First-principles data

DFT (r2SCAN) run on Mo2C (Pbcn, No. 60), neutral Mo vacancy, chemical potentials bounded by the elemental phases or spontaneous vacancy formation, competing compounds not considered (remark: not checked against measurements) finished: formation energy under Mo-rich conditions = 2.52 eV, formation energy under C-rich conditions = 2.27 eV
r2SCAN with semicore states run on amorphous InGaZnO4 of low density (5.53 g/cm³), O atom (bonded to 3 In and 1 Zn at 2.10 to 2.18 Å), defect-free, quenched sample 3 (remark: such values missed their lab check; a learned potential made the glass; the sign means little, as η is near 1) finished: ¹⁷O quadrupolar coupling constant C_Q = -3.09 MHz
HSE06 ΔSCF on r2SCAN geometries run on β-Si3N4 (P63/m), Ge on N's site, charge +1, on the N site with 3 Si at 1.73 Å, atom: N with 3 Si at 1.85 Å and 1 Ge at 2.16 Å, 2.2 Å from the defect (remark: such values missed their lab check) finished: N 1s XPS chemical shift vs. the equivalent site in the defect-free crystal = 1.85 eV, N 1s BE shift referenced to the mean over N sites in the pristine host = 1.55 eV
optB88-vdW//rev-vdW-DF2 run on bond scission of adsorbed NH2NH that gives NH2N* and H* on iridium (211) (remark: not checked against measurements) finished: ΔE of reaction with adsorbates at infinite separation = -0.35 eV
r2SCAN+rVV10 run on one Ti atom on free-standing monolayer GaS with one S vacancy in the upper face, at the transition state for passing through finished: z (mid-plane of the sheet = 0) = -3.74 Å, atoms-in-molecules (AIM) charge on Ti = 1.33 e, site-projected moment of Ti (Hirshfeld scheme) = 1.88 Bohr magnetons, net magnetic moment (spin) = 2 Bohr magnetons, closest Ti–S distance = 2.35 Å, closest Ti–Ga distance = 3.00 Å
ωB97X-D3(BJ) run on gaseous B(OEt)3⁺, doublet, cation of: triethoxyborane (TEB) finished: zero-point energy = 5.844 eV
DFT (r2SCAN) run on C impurity in a Σ13 [001](510) symmetric tilt boundary of BCC Mo, interstitial solute, 3.95×10¹⁴ atoms/cm² finished: shortest C-Mo contact = 2.19 Å, QTAIM (Bader) atomic charge of the C solute = -1.49 e, GB expansion along the plane normal, referenced to the clean GB = 0.07 Å
PBE0-D3(BJ)//ωB97X-D3(BJ) run on the gas-phase dissociative ionization e⁻ + MoHF2 → MoHF⁺ + F + 2 e⁻ (remark: not checked against measurements) finished: thermodynamic threshold (T = 0 K) = 13.81 eV